Calculated properties

We ran r2SCAN with HSE06 band edges on the point defect Co(Si) in 9R perovskite BaSiO3 (6c site (0, 0, 0.38)) (remark: Its formation energy is below zero at every Fermi level, so either the crystal takes up this defect in bulk, or a competing phase that would limit it isn't listed) and found that its zero-phonon line (ZPL) for electron capture at q = 0 is 4.31 eV, its d_FC (electron capture, initial charge state 0) is 0.72 eV, its mean phonon energy ħω for electron capture at q = 0 is 80 meV, its HR factor S, lower limit (e⁻ capture, charge state 0) is 8.9, its classical barrier height E_b for radiationless electron capture at defect charge 0 is 4.53 eV and its free-to-bound emission peak (radiative electron capture, initial q = 0) is 3.60 eV. We ran r2SCAN with HSE06 band edges on the point defect V(O) in orthorhombic TaO(PO4) [Pnma] (site 4a: 0 0 0) (remark: further charges may be stable; By its imaginary polar vibration the perfect crystal would distort at 0 K, and these numbers are for the undistorted form) and found that its ZPL energy for hole capture by the +1 charge state is 3.54 eV, its E_rel (h⁺ capture at q = +1) is 1.20 eV, its mean phonon energy ħω for hole capture at q = +1 is 102 meV, its classical nonradiative hole-trapping barrier (defect charge +1 before capture) is 1.15 eV, its PL peak position for radiative hole capture by the +1 charge state is 2.35 eV and its emission bandwidth at 300 K for hole capture by a center of charge +1 is 0.84 eV. When the point defect V(N) in orthorhombic C14H10N6S4Zn [P21212] (4c site (0.11, 0.05, 0.4)) is calculated with r2SCAN+rVV10 with HSE06 band edges (remark: further charges may be stable), the ZPL energy for hole capture by the 0 charge state is 1.10 eV, the E_rel (h⁺ capture at q = 0) is 0.53 eV, the mean phonon energy ħω for hole capture at q = 0 is 79 meV, the classical nonradiative hole-trapping barrier (defect charge 0 before capture) is 0.16 eV, the PL peak position for radiative hole capture by the 0 charge state is 0.57 eV and the emission bandwidth at 300 K for hole capture by a center of charge 0 is 0.50 eV. When C on O's site in PbAs2O6 [P-31m] is calculated with r2SCAN with HSE06 band edges (remark: further charges may be stable), the zero-phonon line (ZPL) for electron capture at q = +2 is 2.13 eV, the d_FC (electron capture, initial charge state +2) is 1.63 eV, the mean phonon energy ħω for electron capture at q = +2 is 102 meV and the classical barrier height E_b for radiationless electron capture at defect charge +2 is 0.04 eV. When the point defect K(Ba) in monoclinic Ba3As2P4O16 [C2/c] (at (0.21, 0.07, 0.77), Wyckoff 8f) is calculated with r2SCAN with HSE06 band edges (remark: further charges may be stable), the zero-phonon line (ZPL) for electron capture at q = 0 is 4.59 eV, the d_FC (electron capture, initial charge state 0) is 1.30 eV, the mean phonon energy ħω for electron capture at q = 0 is 69 meV, the HR factor S, lower limit (e⁻ capture, charge state 0) is 18.9, the classical barrier height E_b for radiationless electron capture at defect charge 0 is 2.08 eV and the free-to-bound emission peak (radiative electron capture, initial q = 0) is 3.29 eV. When the point defect B(Si) in sillimanite (Al2SiO5) is calculated with r2SCAN with HSE06 band edges (remark: further charges may be stable), the zero-phonon line (ZPL) for electron capture at q = 0 is 5.27 eV, the d_FC (electron capture, initial charge state 0) is 0.98 eV, the mean phonon energy ħω for electron capture at q = 0 is 94 meV, the HR factor S, lower limit (e⁻ capture, charge state 0) is 10.4, the classical barrier height E_b for radiationless electron capture at defect charge 0 is 4.70 eV and the free-to-bound emission peak (radiative electron capture, initial q = 0) is 4.29 eV. When the point defect Cu(Mg) in monoclinic MgP2O6 [C2/c] (4c site (0.25, 0.25, 0)) is calculated with r2SCAN with HSE06 band edges, the ZPL energy for hole capture by the -1 charge state is 4.63 eV, the E_rel (h⁺ capture at q = -1) is 1.04 eV, the mean phonon energy ħω for hole capture at q = -1 is 87 meV, the HR factor S, lower limit (h⁺ capture, charge state -1) is 11.9, the classical nonradiative hole-trapping barrier (defect charge -1 before capture) is 3.11 eV and the PL peak position for radiative hole capture by the -1 charge state is 3.60 eV. When N on B's site in La3BO3N2 [Pnma] is calculated with r2SCAN with HSE06 band edges (remark: further charges may be stable), the zero-phonon line (ZPL) for electron capture at q = +1 is 1.30 eV, the d_FC (electron capture, initial charge state +1) is 1.08 eV, the mean phonon energy ħω for electron capture at q = +1 is 83 meV, the HR factor S, lower limit (e⁻ capture, charge state +1) is 13.0 and the classical barrier height E_b for radiationless electron capture at defect charge +1 is 0.01 eV.